Crystal  System  Functional  Remark  TS energy shift, covered minus clean surface, gas-referenced [eV]
reaction Ru(dmpd)2* → Ru(dmpd)* + dmpd* on Ru(0001) precovered with 7.5 O per nm²  1.59 nm² cell, dmpd: 2,4-dimethylpentadienyl  rev-vdW-DF2  this method missed its lab check on clean surfaces' barriers; the barrier may be far too high, as the path may not begin at the reactant's lowest pose; the clean surface's value is doubtful; DFT didn't follow the whole path; the saddle is mainly another motion than the bond's breaking; it binds differently on the clean surface  0.86